{"compound": "CaRh₃B₂", "space_group": "P6/mmm, #191", "method": "r2SCAN meta-GGA", "vibrational free energy at 50 K [meV/atom]": 51, "vibrational free energy at 100 K [meV/atom]": 49, "vibrational free energy at 200 K [meV/atom]": 37, "vibrational free energy at 298 K [meV/atom]": 16, "vibrational free energy at 600 K [meV/atom]": -87, "vibrational free energy at 1000 K [meV/atom]": -282}
{"compound": "chalcopyrite ZnSnAs₂", "system": "free holes", "method": "r2SCAN + spin-orbit coupling", "remark": "The undoped crystal's own electrons and holes change the coefficient by 10 μV/K or more up to 10¹⁸ per cm³ at 600 K and up to 10¹⁹ at 900 K, and the second set's often at heavier doping and lower temperature too. Those values, of which some even have their sign reversed, hang on the gap, and on giving electrons and holes the same relaxation time. r2SCAN usually makes a gap too narrow. HSE06 gives these bands a gap of 0.71 eV", "(S²σ/τ)_max at T = 300 K [×10¹⁰ W/(m K² s)]": 8.5, "(S²σ/τ)_max at T = 600 K [×10¹⁰ W/(m K² s)]": 30, "(S²σ/τ)_max at T = 900 K [×10¹⁰ W/(m K² s)]": 59}